r2SCAN run on TaFe3 [P4/mmm, No. 123] finished: bulk modulus K = 183 GPa
r2SCAN+rVV10 run on MgCr2Te4 [Fd-3m, No. 227] finished: bulk modulus K = 55 GPa
r2SCAN+U run on V7O9 [R3c, No. 161] finished: bulk modulus K = 180 GPa
r2SCAN+U run on Ba2ZrMoO6 [P4/mmm] finished: bulk modulus K = 168 GPa
r2SCAN run on CrFe3Al8 [P42/mnm, No. 136] finished: bulk modulus K = 120 GPa
r2SCAN+U run on W2O5 (tungsten pentoxide) [C2/c, No. 15] finished: bulk modulus K = 135 GPa
r2SCAN run on MgCr3S4 [C2/c] finished: bulk modulus K = 74 GPa
r2SCAN run on NaMn2Ge2 [I4/mmm, No. 139] finished: bulk modulus K = 54 GPa
r2SCAN+rVV10 run on TiNb4Se8 [P63/mmc] finished: bulk modulus K = 76 GPa
r2SCAN run on Cr4GaC2As [P63/mmc, No. 194] finished: bulk modulus K = 147 GPa
r2SCAN run on K3Ta2TcO8F [P4/mmm, No. 123] finished: bulk modulus K = 164 GPa
r2SCAN run on Sc6O5 [C2/m, No. 12] finished: bulk modulus K = 166 GPa
r2SCAN run on NaAcAlNbO6 [R3, No. 146] finished: bulk modulus K = 188 GPa
r2SCAN run on Cr5Al2Si [I4/mcm, No. 140] finished: bulk modulus K = 86 GPa
r2SCAN run on Ga2V3S6 [P-3m1, No. 164] finished: bulk modulus K = 36 GPa
r2SCAN+U run on ZnCo2MnO4 [Pm] finished: bulk modulus K = 139 GPa
r2SCAN+U run on CsTlFeCrVO5(PO4) [C2/m] finished: bulk modulus K = 37 GPa
r2SCAN run on Be3N2 (beryllium nitride) [Cmc21, No. 36] finished: bulk modulus K = 98 GPa
r2SCAN run on L12 VCo3 finished: bulk modulus K = 223 GPa
PBEsol run on Ti2MoMn [Fm-3m, No. 225] finished: bulk modulus K = 144 GPa
r2SCAN+U run on Sr3Co2O6 [Ccce] finished: bulk modulus K = 110 GPa
r2SCAN run on Fe5OsAl2 [P-4m2] finished: bulk modulus K = 180 GPa
r2SCAN run on Na2Hf4V3N9 [C2/m, No. 12] finished: bulk modulus K = 197 GPa
r2SCAN+U run on Sm2Cu3O6 [C2/m, No. 12] finished: bulk modulus K = 161 GPa
r2SCAN run on Co2Pd14S7 [P-43m] finished: bulk modulus K = 139 GPa
r2SCAN+U run on LiCo2O4 [C2/c, No. 15] finished: bulk modulus K = 162 GPa
r2SCAN+U run on BeCoAlO4 [Pnma, No. 62] finished: bulk modulus K = 240 GPa
r2SCAN+U run on Co2CrOsO6 [R-3, No. 148] finished: bulk modulus K = 206 GPa
r2SCAN run on Sr2AuTl [Fm-3m] finished: bulk modulus K = 37 GPa
r2SCAN+U run on Tm2Cr2O7 [P21, No. 4] finished: bulk modulus K = 155 GPa
r2SCAN run on UCo2B [Cmcm, No. 63] finished: bulk modulus K = 169 GPa
r2SCAN run on La5Ta2O12 [C2/m, No. 12] finished: bulk modulus K = 142 GPa